Computed values

Task: estimate the r²SCAN result for the (11-20) face of TiTaC<sub>2</sub> (R-3m) (9.3 Å slab).
Answer: density of states within about 0.2 eV of the Fermi level 0.362 states/eV per atom

Q: What does GGA-PBE give for the (010) surface of PbSi2Ge3 (Imm2) (18.4 Å film)?
A: The density of states within about 0.2 eV of the Fermi level is 0.164 states/eV per atom.

Q: What does r²SCAN give for a (001) film of CoRu (about 12 Å thick, with Mn for the outermost Ru)?
A: The density of states within about 0.2 eV of the Fermi level is 1.032 states/eV per atom, the spin polarisation near the Fermi level is -2.60 % and the largest spin moment on one atom is 3.623 μB.

Task: estimate the PBE+D3 result for a (111) film of Al (about 12 Å thick, with Sb for the outermost Al) (remark: doubtful: the k-mesh, or the interpolation on it, may be too coarse).
Answer: density of states within about 0.2 eV of the Fermi level 0.412 states/eV per atom

Q: What does r²SCAN give for the (10-10) surface of CdMn3Te4 (P-3m1) (3.7 Å film) (remark: not the ground state)?
A: The density of states within about 0.2 eV of the Fermi level is 0.467 states/eV per atom, the spin polarisation near the Fermi level is 35.25 % and the largest spin moment on one atom is 4.272 μB.

Q: What does r²SCAN give for L12 LaPd<sub>3</sub> (Pm-3m) (remark: doubtful)?
A: The density of states within about 0.2 eV of the Fermi level is 0.227 states/eV per atom.

Q: What does GGA-PBEsol give for the (10-10) face of cobalt monoaluminide (R-3m) (5.5 Å slab)?
A: The density of states within about 0.2 eV of the Fermi level is 0.907 states/eV per atom, the spin polarisation near the Fermi level is -33.03 % and the largest spin moment on one atom is 1.380 μB.

Task: estimate the RPBE result for the (10-10) face of GaAl (R-3m) (6.7 Å slab) (remark: doubtful).
Answer: density of states within about 0.2 eV of the Fermi level 0.340 states/eV per atom